Simulation summary

formula & symmetry & case & method & remark & result \\
\hline
hexagonal La$_2$O$_3$ & P$\bar{3}$m1, #164 & interstitial Si & r²SCAN with HSE06 band edges & r2SCAN misplaces the host's 4f levels; a lower state may be missing; the host's gap may be too narrow & (0/2+) thermodynamic transition level above the valence band edge 4.13 eV; (0/2+) thermodynamic transition level below the conduction band edge 1.15 eV \\
Al$_{0.67}$Sc$_{0.33}$N (wurtzite), Y content 16.7% of cation sites & - & (0001) film, 0% epitaxial strain, one Al$_{24}$Sc$_{16}$Y$_8$N$_{48}$ SQS supercell & r²SCAN+rVV10 & not checked against measurements & static dielectric constant perpendicular to c at fixed strain 10.64; ε$_{33}$^S (static) 15.77 \\
a-HfO$_2$ with an OH site density of 6.7 sites/nm² & - & reaction HfCl4 → HfCl3* + Cl* at a full inhibitor layer of 2,2,6,6-tetramethyl-3,5-heptanedione (enol) (bound by Hthd + OH* → C11H19O2* + H2O; 1.7 per nm²), less one molecule per cell,, 1.19 nm² supercell, gas pressure 10 Pa & transition-state theory on optB88-vdW//r²SCAN+rVV10 & not checked against measurements; one patch of a glass that a learned potential made; the product can fall back, so it assumes a further step that takes 1 s; with estimated vibrations & log10 of the net turnover frequency in s⁻¹ at 150 °C, neglecting competing reactions 2.5; log10 of the net turnover frequency in s⁻¹ at 250 °C, neglecting competing reactions 2.2; log10 of the net turnover frequency in s⁻¹ at 350 °C, neglecting competing reactions 2.0 \\
glassy InGaZnO$_4$ & - & O atom (bonded to 1 Ga and 3 Zn; to 1 Ga and 2 Zn without the defect; 2.50 Å from the defect) at interstitial H (charge -1; as H on metal; nearest metals In at 1.9 Å, Zn at 2.1 Å, Ga at 2.1 Å, Zn at 2.3 Å and In at 3.1 Å) & r²SCAN & not checked against measurements; a learned potential made the glass; usually not the lowest form at this charge; without the cell's charged background, about 0.2 eV higher per unit of positive charge; with the core hole its sign may differ & initial-state oxygen 1s core-electron binding energy minus its mean value in the film without defects 0.21 eV; initial-state chemical shift of the O 1s XPS binding energy from the same atom's defect-free value -0.17 eV \\
bare Mo(110) surface & - & bis(tert-butylimido)bis(dimethylamido)molybdenum adsorbed, cell footprint 1.54 nm² & transition-state theory on r²SCAN+rVV10 & - & Arrhenius activation energy for molecular desorption (250 °C) 5.34 eV; log10 of the desorption prefactor of the molecularly adsorbed species in s⁻¹ at 250 °C 24.0; log10 of the molecular desorption rate constant in s⁻¹ at 150 °C -39.7; log10 of the molecular desorption rate constant in s⁻¹ at 250 °C -27.5; log10 of the molecular desorption rate constant in s⁻¹ at 350 °C -19.2; log10 of the molecular desorption rate constant in s⁻¹ at 450 °C -13.3 \\
glassy Ga$_2$O$_3$ & - & O atom (bonded to 3 Ga at 1.85 to 1.91 Å), defect-free, melt-quenched sample 2 & r²SCAN with semicore states & such values missed their lab check; a learned potential made the glass & C_Q (e²qQ/h) of ¹⁷O 5.38 MHz \\
coherent, periodic (001) multilayer of perovskite-phase SrTiO$_3$ and CaZrO$_3$ & - & 1 and 1 cation planes in turn, stress-free, space group Pc, pseudocubic axes a ≤ b & r²SCAN+rVV10 & not checked against measurements; omits the quantum motion that keeps real SrTiO3 non-polar & average a-axis polar displacement of titanium atoms 0.120 Å; average polar displacement of Ti along b 0.120 Å; average polar displacement of Ti along c 0.085 Å \\
Sn_6 cluster on Si(111):H with each top-layer Si atom bonded to one H & - & lowest-energy geometry found, no chemical reaction with the support & HSE06+D3(BJ)//r²SCAN+rVV10 & the same calculation in r2SCAN+rVV10 missed its lab check & energy gain per atom on clustering of isolated adatoms (positive if clustering is favourable) 1.85 eV; E$_b$/n relative to isolated gas-phase atoms (positive = bound) 2.78 eV \\
pristine Co(0001) & - & F atom (in F5Mo; bonded to Mo) of the adsorbed product of the step MoF6 → MoF5* + F*, surface coverage 1.19 nm⁻² & PBEsol ΔSCF on r²SCAN+rVV10 geometries & its lab check passed, but had no case like this; the product may have lower forms & E$_B$(F 1s) (E$_F$ = 0, calibrated to one experimental line) 683.42 eV \\
La-doped, O-deficient anatase TiO$_2$ (2 La_Ti + 1 V_O in 24 f.u.) & - & stress-free Pmm2 phase, lowest-energy configuration sampled, parent anatase axes ordered a ≤ b & PBEsol on r²SCAN+rVV10 geometries & not checked against measurements; the anatase cell is partly reconstructed; its symmetry isn't settled & mean O Born charge Z* parallel to a -3.13 e; mean O BEC along b -3.04 e; average Born effective charge of O along the c axis -2.79 e \\
amorphous SiO2 with 4.1 OH per nm² & - & I atom (in HfI2; bonded to Hf; one of 2 alike) of the adsorbed product of the step O-H* + O-HfI3* → (O)2HfI2* + HI (earlier: HfI4 binds at O-H and loses I as HI), coverage 0.69 per nm² & HSE06 ΔSCF on r²SCAN+rVV10 geometries & its lab check passed, but had no case like this; one small patch, and a learned potential made the glass; the surface is metastable, as it has a lower form; the product may have lower forms & E$_B$(I 3d5/2) (adsorbate-free surface E$_{vac}$ = 0, calibrated to one experimental line) 625.89 eV \\
HfZrO$_4$ & Cmmm, #65 & B incorporated on the O sublattice, Wyckoff 4j, CN = 2 (Hf) + 1 (Zr), ⟨d⟩ = 2.10 Å, best-case growth for this defect, μ − μ(element) = -0.18 eV for B and -4.2 eV for O & r²SCAN with HSE06 band edges & the host itself is unstable; the chemical potentials are unsure; not checked against measurements & E$_{form}$ at the VBM (q = -2) 13.30 eV; E$_{form}$ at the VBM (q = -3) 17.31 eV \\
Li and Al co-doped wurtzite ZnO (16.7% and 16.7% of cation sites, respectively) & - & stress-free, Zn$_{32}$Li$_8$Al$_8$O$_{48}$ SQS supercell, one configuration & HSE06 & not checked against measurements & a-axis lattice constant 3.207 Å; lattice constant c 5.111 Å \\
Al(N(CH3)2)2(iPr-amd) adsorbed on Al/Co-terminated CoAl(110) & - & iPr-amd: N,N'-diisopropylacetamidinate & detailed balance with unit sticking on r²SCAN+rVV10//rev-vdW-DF2 & the same calculation in rev-vdW-DF2 missed its lab check on binding energies; the slab's lower magnetic state isn't used & log10 of the thermal desorption rate constant k$_{des}$ in s⁻¹ at 200 °C 1.2; log10 of the thermal desorption rate constant k$_{des}$ in s⁻¹ at 300 °C 4.8; log10 of the thermal desorption rate constant k$_{des}$ in s⁻¹ at 400 °C 7.4 \\
amorphous Al2O3 with 7.2 OH per nm² & - & bis(tert-butylimido)bis(dimethylamido)molybdenum adsorbed on a full inhibitor layer of ethanol (bound by EtOH + OH* → C2H5O* + H2O; 5.4 per nm²), 1.11 nm² cell & r²SCAN+rVV10 & not checked against measurements; crowded by its periodic images; one patch of a glass that a learned potential made; the slab has a lower form & non-dissociative adsorption energy (negative if bound) -0.84 eV \\
gaseous AsH2(OtBu) & - & name: (tert-butoxy)arsine & r²SCAN-D4//ωB97X-D3(BJ) & not checked against measurements; the ion is at best metastable & IP_ad 8.50 eV; AEA -0.03 eV; E(neutral) − E(anion) at the anion's equilibrium geometry 1.24 eV \\
isolated neutral Ti–Te atom pair & - & state: lowest found, energy reference: free atoms & scalar-relativistic ωB97M-V & not checked against measurements & potential energy of interaction with the atoms 1.2 Å apart 78.03 eV; potential energy of interaction with the atoms 1.3 Å apart 52.00 eV; potential energy of interaction with the atoms 1.4 Å apart 35.02 eV; potential energy of interaction with the atoms 1.5 Å apart 22.97 eV; potential energy of interaction with the atoms 1.6 Å apart 14.55 eV; potential energy of interaction with the atoms 1.8 Å apart 4.438 eV \\
a single Rh adatom at an A step (with a square microfacet), with Si in every second site of its edge, of Rh(111) & - & - & r²SCAN+rVV10 & this method missed its lab check on metal adatoms; the adatom is metastable, as it's lower once it enters or rearranges the surface; the slab's magnetism may be an artefact; the added element's arrangement is assumed & adsorption energy of the adatom attached to the step from the lower terrace, free-atom reference (negative = bound) -5.523 eV \\
bond scission of adsorbed NHN that gives NH* and N* on ruthenium (10$\bar{1}$1) & - & - & r²SCAN+rVV10//rev-vdW-DF2 & not checked against measurements & ΔE$_{rxn}$ (species adsorbed separately) -1.84 eV \\
otherwise H-covered Si(110) & - & reaction GeH3* + H* → GeH2* + H2(g) (elimination from an adsorbed fragment; the group's H leaves with the other site's H) at two bonded surface atoms (Ge-GeH3 and Ge-H), 1.25 nm² cell & r²SCAN+rVV10 & not checked against measurements & reaction energy to separated products at the most favourable site found 1.46 eV \\
TiSi$_2$ & Fddd, #70 & randomly placed P atoms on Si sites, 18% of Si sites, equivalent to 11.9 per 100 total lattice sites & PBEsol & - & typical nearest-neighbor distance d(P–P) 2.89 Å; typical interatomic distance from phosphorus to the closest titanium atom 2.49 Å; typical interatomic distance from phosphorus to the closest silicon atom 2.48 Å; typical nearest-neighbor distance d(Ti–Ti) 3.12 Å; typical interatomic distance from titanium to the closest silicon atom 2.53 Å; typical nearest-neighbor distance d(Si–Si) 2.48 Å \\
NH2 adsorbed on Si-terminated MnP-type RhSi(011) (axes b < a < c) & - & - & rev-vdW-DF2 & this method missed its lab check & E$_f$ (vs. NH$_3$(g), H$_2$(g)) -0.89 eV \\
aqueous conversion of [Co(C3H2O4)(OH)(H2O)3]⁻ (octahedral, quartet, ligand bound by 2 carboxyl O) to [Co(C3H2O4)(OH)(H2O)]⁻ (tetrahedral, quartet, ligand bound by 2 carboxyl O) & - & balanced by liquid water; ligand, in any protonation state: malonate & ωB97M-V/SMD//B3LYP-D4 with no outer waters & not checked against measurements & standard Gibbs energy change (ΔG°, 25 °C) -11.4 kJ/mol \\
bond scission of adsorbed BBB that gives B2* and B* on iridium (211) & - & - & rev-vdW-DF2 & this method missed its lab check; the saddle has no imaginary mode on a rigid slab; the surface itself rearranges; the barrier may be too low, as DFT didn't follow the whole path & activation energy from the adsorbed reactant 0.23 eV \\
substitutional tungsten on the selenium sublattice of a suspended 2H-WSe$_2$ monolayer at 2% compressive biaxial strain & - & - & r²SCAN+rVV10 & - & stable charge state at midgap Fermi level 0.00 e \\
Cu & Fm$\bar{3}$m, #225 & free-standing 0.76 nm thick (110) film, slab of 6 atomic layers, ordered O adlayer (5.5 atoms/nm²) on the top surface, 300 K, transport along [1$\bar{1}$0] & PBEsol on rescaled r²SCAN geometries & not checked against measurements & Sharvin conductance per unit width with E$_F$ shifted by -0.2 eV 5.39 G₀/nm; Sharvin conductance per unit width with E$_F$ shifted by -0.1 eV 7.08 G₀/nm; Sharvin conductance per unit width with E$_F$ shifted by +0.1 eV 6.48 G₀/nm; Sharvin conductance per unit width with E$_F$ shifted by +0.2 eV 6.64 G₀/nm \\
isolated neutral He–Lu atom pair & - & minimum-energy electronic state among those found & scalar-relativistic r²SCAN & - & relative energy E$_{rel}$ of the second-lowest vs. the lowest electronic configuration found at 0.1 Å 0.08 eV; relative energy E$_{rel}$ of the second-lowest vs. the lowest electronic configuration found at 0.125 Å 0.11 eV; relative energy E$_{rel}$ of the second-lowest vs. the lowest electronic configuration found at 0.15 Å 0.14 eV; relative energy E$_{rel}$ of the second-lowest vs. the lowest electronic configuration found at 0.2 Å 0.23 eV; relative energy E$_{rel}$ of the second-lowest vs. the lowest electronic configuration found at 0.25 Å 0.37 eV; relative energy E$_{rel}$ of the second-lowest vs. the lowest electronic configuration found at 0.3 Å 0.54 eV \\
orthorhombic Ta$_3$N$_5$ & - & interstitial Na, atoms exchanged with reservoirs of the pure elements & r²SCAN with HSE06 band edges & a lower state may be missing; not checked against measurements & formation energy with the Fermi level at midgap -1.50 eV; most stable charge state with the Fermi level at midgap 1 e \\
an O vacancy in a stack of amorphous HfO2 between W(110) electrodes with 6.2 more O per nm² & - & 8.0 Å from the electrode's outer plane at interface 2, in the amorphous HfO2, at a site bonded to 3 Hf, 8.8×10¹³ per cm² & r²SCAN & one site in one model & charge state q(E$_F$ = E$_F$,electrode) 0.00 e; Bader electron transfer from the defect to the electrode -0.03; shortest Hf···Hf distance across the vacancy site 3.36 Å \\
β-Mo$_2$N(001) surface reaction MoF$_2$(ad) + H(ad) → MoF(ad) + HF(ad) (Mo/N termination) & - & - & harmonic transition-state theory on rev-vdW-DF2 & this method missed its lab check on barriers & base-10 logarithm of the per-site forward rate constant in s⁻¹ at 200 °C and unit coverages -5.2; base-10 logarithm of the per-site forward rate constant in s⁻¹ at 300 °C and unit coverages -1.7; base-10 logarithm of the per-site forward rate constant in s⁻¹ at 400 °C and unit coverages 0.7; log10 k$_b$ (s⁻¹ per site, unit coverages) at 300 °C 11.8 \\
gaseous SiBr & - & - & ωB97M-V//PBE0-D3(BJ) & - & ground-state multiplicity 2 \\
GaN with Si$_3$N$_4$ films on its polar faces & - & N atom (bonded to 1 H at 1.03 Å, 2 Si at 1.90 to 1.91 Å and 1 Ga at 2.11 Å; 4.0 Å from the defect's centre; 1.4 Å into the amorphous Si3N4 from the interface at the Ga face (0001) of GaN) at a Ga dangling bond (backed by three N) (charge +1; 1.1 Å into the GaN from the interface at the Ga face (0001) of GaN) in a stack & HSE06 ΔSCF & atoms' shifts narrowly missed their lab check; one small model of the interface; includes this model's interface dipole & shift in the nitrogen 1s core-electron binding energy from its mean inside the pristine GaN 2.16 eV \\